r²SCAN+rVV10 gives orthorhombic KSn3As3 (space group #62) an energy cost of the most favourable interchange of two atoms of different species of 0.86 eV. DFT-r2SCAN gives monoclinic Ca2Cd2P3 (space group #12) (elements: metals) an energy cost of the most favourable interchange of two atoms of different species of 1.61 eV. DFT-r2SCAN predicts that Sc5Pt2Bi (space group I4/mcm) has an energy cost of the most favourable interchange of two atoms of different species of 0.91 eV. DFT-r2SCAN predicts that HgCdOSe (space group Pca21) has an energy cost of the most favourable interchange of two atoms of different species of 0.41 eV. r²SCAN+rVV10 gives Hg2Cd2ZnSe5 (space group I-4m2) an energy cost of the most favourable interchange of two atoms of different species of -0.10 eV. DFT-r2SCAN gives cubic PtBiSb (space group #198) an energy cost of the most favourable interchange of two atoms of different species of 0.06 eV. DFT-r2SCAN predicts that Ti2MoZn (space group P4/mmm) has an energy cost of the most favourable interchange of two atoms of different species of 0.53 eV. DFT-r2SCAN predicts that cubic ScHf3N4 (space group #221) (elements: metals) has an energy cost of the most favourable interchange of two atoms of different species of 0.04 eV. DFT-r2SCAN predicts that orthorhombic NaNb3O8 (space group #59) has an energy cost of the most favourable interchange of two atoms of different species of 2.66 eV. DFT-r2SCAN predicts that monoclinic Cu2MgSiSe2S2 (space group #5) (elements: metals) has an energy cost of the most favourable interchange of two atoms of different species of 0.36 eV. r²SCAN+rVV10 predicts that Ag2HgSnTe3S (space group P1) (elements: metals) has an energy cost of the most favourable interchange of two atoms of different species of 0.16 eV. DFT-r2SCAN gives cubic Co2InSn (space group #225) an energy cost of the most favourable interchange of two atoms of different species of -0.02 eV. DFT-r2SCAN predicts that orthorhombic Ba3Pd2Sn2 (space group #57) has an energy cost of the most favourable interchange of two atoms of different species of 0.83 eV. DFT-r2SCAN gives r-TiAl2 an energy cost of the most favourable interchange of two atoms of different species of 2.04 eV. r²SCAN+rVV10 gives tetragonal CuGaSiSe4 (space group #82) an energy cost of the most favourable interchange of two atoms of different species of 0.44 eV. r²SCAN+rVV10 gives tetragonal AgAl2AsSe2 (space group #119) an energy cost of the most favourable interchange of two atoms of different species of 1.17 eV.